Computed values

wolframite-type NiWO4 by HSE -> formation energy -1.96 eV per atom [expt.: formation enthalpy -270.9 kcal/mol (298 K)]
B2AsP (I-42d, tetragonal) by r²SCAN -> formation energy -0.29 eV per atom
Ga2Al4O9 (P-3c1, trigonal) by r²SCAN -> formation energy -2.89 eV per atom
LaNiN3 (C2/m, monoclinic) by r²SCAN -> formation energy -0.59 eV per atom
Zn2Al2Se5 (P21, monoclinic) by r²SCAN -> formation energy -0.95 eV per atom
Bi6Zr5Se16 (C2/m, monoclinic) by rev-vdW-DF2 -> formation energy -0.85 eV per atom
Ag17Bi (C2/m, monoclinic) by r²SCAN -> formation energy 0.03 eV per atom
TiVC2 (Fd-3m, cubic) by r²SCAN -> formation energy -0.77 eV per atom
Cu(NO3)2 (P21/c, monoclinic) by r2SCAN+U+rVV10 -> formation energy -0.42 eV per atom [expt.: Cu(NO3)2 (phase not stated): formation enthalpy -303 kJ/mol (298 K)]
ZnO (Pm-3n) by GGA-PBEsol -> formation energy -1.38 eV per atom [expt.: ZnO (zincite, P63mc): formation enthalpy -83.7 kcal/mol (298 K)]
GaAlS3 (P3c1, trigonal) by r2SCAN+rVV10 -> formation energy -1.02 eV per atom
Ti2P3 (P63/mmc, hexagonal) by r²SCAN -> formation energy -0.91 eV per atom
ZnSb2O4 (P42/mbc) by r²SCAN -> formation energy -1.48 eV per atom
Cu2HgSnSe3S (Cm, monoclinic) by r²SCAN -> formation energy -0.34 eV per atom
Ti4C3N (I4/mmm, tetragonal) by r²SCAN -> formation energy -1.26 eV per atom
Cs3ZnVSe5 (C2/m, monoclinic) by r2SCAN+rVV10 -> formation energy -1.20 eV per atom
Tl12Ru12O41 (Imm2) by r²SCAN -> formation energy -1.05 eV per atom
Sc2Te3 (P-31c, trigonal) by r²SCAN -> formation energy -1.44 eV per atom
CsIn4As3S2 (P-4m2) by r2SCAN+rVV10 -> formation energy -0.66 eV per atom
Zr3Ir4 (R-3, rhombohedral) by r²SCAN -> formation energy -0.85 eV per atom
Ac7O8Te2 (I4/mmm, tetragonal) by r2SCAN+D4 -> formation energy -3.27 eV per atom
ThSn2O4 (I4/mmm, tetragonal) by r2SCAN+rVV10 -> formation energy -2.61 eV per atom
Y2Ta2WGe4 (P21/c, monoclinic) by r²SCAN -> formation energy -0.61 eV per atom
Ti4Au4C3 (R-3m, rhombohedral) by r²SCAN -> formation energy -0.64 eV per atom